formula  space group  case  method  remark  result
Ca₂HfZrO₆  P2₁/c  hole transport  HSE06+SOC  -  maximum PF/τ at 300 K 9.3 ×10¹⁰ W/(m K² s); maximum PF/τ at 600 K 21 ×10¹⁰ W/(m K² s); maximum PF/τ at 900 K 26 ×10¹⁰ W/(m K² s)
KCdSb  P4/nmm  electrons in the conduction band  HSE06+SOC  -  maximum PF/τ at 300 K 5.9 ×10¹⁰ W/(m K² s); maximum PF/τ at 600 K 12 ×10¹⁰ W/(m K² s); maximum PF/τ at 900 K 15 ×10¹⁰ W/(m K² s)
caesium zirconate  Cmcm  hole transport  HSE06+SOC  -  maximum PF/τ at 300 K 15 ×10¹⁰ W/(m K² s); maximum PF/τ at 600 K 23 ×10¹⁰ W/(m K² s); maximum PF/τ at 900 K 24 ×10¹⁰ W/(m K² s)
famatinite-type Cu₃AsSe₄  -  hole transport  r2SCAN+SOC  The undoped crystal's own electrons and holes change the coefficient by 10 μV/K or more up to 10²¹ per cm³ at 300 K, up to 10²¹ at 600 K and up to 10²¹ at 900 K, and the second set's often at heavier doping and lower temperature too. Those values hang on the overlap, and on giving electrons and holes the same relaxation time. r2SCAN can close a real gap. HSE06 gives these bands no gap  maximum PF/τ at 300 K 4.4 ×10¹⁰ W/(m K² s); maximum PF/τ at 600 K 15 ×10¹⁰ W/(m K² s); maximum PF/τ at 900 K 26 ×10¹⁰ W/(m K² s)
Yb₄As₂O  I4/mmm  electrons in the conduction band  r2SCAN+SOC  The undoped crystal's own electrons and holes change the coefficient by 10 μV/K or more up to 10²⁰ per cm³ at 300 K, up to 10²¹ at 600 K and up to 10²¹ at 900 K, and the second set's often at heavier doping and lower temperature too. Those values hang on the overlap, and on giving electrons and holes the same relaxation time. r2SCAN can close a real gap  peak relaxation-time-normalized power factor at 300 K with S at least 100 μV K⁻¹ in absolute value 17 ×10¹⁰ W/(m K² s)
lithium aluminum nitride  Ia3̄  hole transport  HSE06+SOC  -  maximum PF/τ at 300 K 36 ×10¹⁰ W/(m K² s); maximum PF/τ at 600 K 46 ×10¹⁰ W/(m K² s); maximum PF/τ at 900 K 49 ×10¹⁰ W/(m K² s)
wurtzite gallium(III) phosphide  -  hole transport  r2SCAN+SOC  -  maximum PF/τ at 300 K 6.2 ×10¹⁰ W/(m K² s); maximum PF/τ at 600 K 21 ×10¹⁰ W/(m K² s); maximum PF/τ at 900 K 42 ×10¹⁰ W/(m K² s)
RbMgBO₃  P2₁3  hole transport  HSE06+SOC  The holes are so heavy that they may hop rather than move in bands, which the calculation assumes  maximum PF/τ at 300 K 17 ×10¹⁰ W/(m K² s); maximum PF/τ at 600 K 16 ×10¹⁰ W/(m K² s); maximum PF/τ at 900 K 15 ×10¹⁰ W/(m K² s)